When Sc4AsSe3 in Cmmm (uniaxial strain ∥ [010]: +3%, transverse dimensions constant) is calculated with r2SCAN meta-GGA, the nearest-neighbor distance averaged over all atoms is 2.713 Å, the shortest center-to-vertex distance in the Se coordination polyhedron is 2.741 Å and the longest center-to-vertex distance in the Se coordination polyhedron is 2.947 Å.